| compound | system | functional | remark | result |
|---|---|---|---|---|
| gas-phase reaction Cr(CO)5(PH3) → Cr(CO)4(PH3) + CO | - | a collision-limit estimate on CCSD(T)//PBE0-D3(BJ) | not checked against measurements; the program warned about an electronic state | maximum possible log10 k∞ at 200 °C, k∞ in s⁻¹ -1.2; maximum possible log10 k∞ at 300 °C, k∞ in s⁻¹ 2.3; maximum possible log10 k∞ at 400 °C, k∞ in s⁻¹ 4.7 |
| the gas-phase reaction WOCl4(NCMe) → WOCl4 + MeCN | NCMe: acetonitrile | a collision-limit estimate on r2SCAN-D4//PBE0-D3(BJ) | not checked against measurements | maximum possible log10 k∞ at 200 °C, k∞ in s⁻¹ 10.7; maximum possible log10 k∞ at 300 °C, k∞ in s⁻¹ 11.8; maximum possible log10 k∞ at 400 °C, k∞ in s⁻¹ 12.7 |
| gas-phase reaction Ti(NMe2)(OMe)3 → Ti(OMe)3 + NMe2 | - | a collision-limit estimate on ωB97M-V//PBE0-D3(BJ) | not checked against measurements; unsure, as CCSD(T) disagrees | maximum possible log10 k∞ at 200 °C, k∞ in s⁻¹ -10.3; maximum possible log10 k∞ at 300 °C, k∞ in s⁻¹ -5.0; maximum possible log10 k∞ at 400 °C, k∞ in s⁻¹ -1.3 |
| gas-phase reaction [Zr(vinyl)4]2 → 2 Zr(vinyl)4 | - | a collision-limit estimate on ωB97M-V//PBE0-D3(BJ) | not checked against measurements | maximum possible log10 k∞ at 200 °C, k∞ in s⁻¹ 12.5 |
| gas-phase reaction [GaCl2(OAc)]2 → 2 GaCl2(OAc) | - | a collision-limit estimate on PBE0-D3(BJ) | not checked against measurements | maximum possible log10 k∞ at 200 °C, k∞ in s⁻¹ 8.1; maximum possible log10 k∞ at 300 °C, k∞ in s⁻¹ 10.1; maximum possible log10 k∞ at 400 °C, k∞ in s⁻¹ 11.5 |
| gas-phase reaction Hf(OH)(OMe)3 → Hf(OMe)3 + OH | - | a collision-limit estimate on r2SCAN-D4//PBE0-D3(BJ) | not checked against measurements | maximum possible log10 k∞ at 200 °C, k∞ in s⁻¹ -39.8; maximum possible log10 k∞ at 300 °C, k∞ in s⁻¹ -29.8; maximum possible log10 k∞ at 400 °C, k∞ in s⁻¹ -22.7 |
| gas-phase reaction Rh(Me-amd)3 → Rh(Me-amd)2 + Me-amd | Me-amd: N,N'-dimethylacetamidinato | a collision-limit estimate on r2SCAN-D4//PBE0-D3(BJ) | not checked against measurements | maximum possible log10 k∞ at 300 °C, k∞ in s⁻¹ -0.5; maximum possible log10 k∞ at 400 °C, k∞ in s⁻¹ 2.6 |
| gas-phase reaction In(Me-amd)3 → In(Me-amd)2 + Me-amd | Me-amd: N,N'-dimethylacetamidinato | a collision-limit estimate on ωB97M(2)//PBE0-D3(BJ) | not checked against measurements | maximum possible log10 k∞ at 200 °C, k∞ in s⁻¹ -15.9; maximum possible log10 k∞ at 300 °C, k∞ in s⁻¹ -9.5; maximum possible log10 k∞ at 400 °C, k∞ in s⁻¹ -4.9 |
| gas-phase reaction Mo(CO)5(PH3) → Mo(CO)5 + PH3 | - | a collision-limit estimate on r2SCAN-D4//PBE0-D3(BJ) | not checked against measurements | maximum possible log10 k∞ at 200 °C, k∞ in s⁻¹ 2.4; maximum possible log10 k∞ at 300 °C, k∞ in s⁻¹ 5.1; maximum possible log10 k∞ at 400 °C, k∞ in s⁻¹ 6.9 |
| the gas-phase reaction Fe(CO)4(thf) → Fe(CO)3(thf) + CO | thf: tetrahydrofuran | a collision-limit estimate on ωB97M(2)//PBE0-D3(BJ) | not checked against measurements; far from the other functionals; a ground state's spin is unsure | maximum possible log10 k∞ at 200 °C, k∞ in s⁻¹ -1.8; maximum possible log10 k∞ at 300 °C, k∞ in s⁻¹ 1.9; maximum possible log10 k∞ at 400 °C, k∞ in s⁻¹ 4.6 |
| gas-phase reaction W(CO)5(PF3) → W(CO)5 + PF3 | - | a collision-limit estimate on PBE0-D3(BJ) | not checked against measurements | maximum possible log10 k∞ at 200 °C, k∞ in s⁻¹ -1.6; maximum possible log10 k∞ at 300 °C, k∞ in s⁻¹ 1.9; maximum possible log10 k∞ at 400 °C, k∞ in s⁻¹ 4.5 |